Simulation summary

With RPBE on rescaled r2SCAN geometries, we obtain for interstitial C in hexagonal Ti2AlN in No. 194 (C_N plus the kicked-out N atom, p_CH4 = p_H2 = 1 bar, competing compounds not considered) (remark: not checked against measurements; the lowest interstitial has a host atom off its site, which may take a high barrier to reach; in the undisturbed crystal it would dissolve less, bind to vacancies more strongly and perhaps move faster; beyond the dilute limit, so only a formal value) a log₁₀ solubility of C (C/host atomic ratio) at 800 °C of -1.6.
Calculations on interstitial C in cubic CoTi in No. 221 (CH4 and H2 partial pressures of 1 bar each, compound formation neglected) with r²SCAN (remark: not checked against measurements; run without spin, though r2SCAN and PBEsol would make the crystal ferromagnetic; beyond the dilute limit, so only a formal value) yield a log₁₀ solubility of C (C/host atomic ratio) at 100 °C of 8.8, a log₁₀ solubility of C (C/host atomic ratio) at 400 °C of 7.2 and a log₁₀ solubility of C (C/host atomic ratio) at 800 °C of 6.7.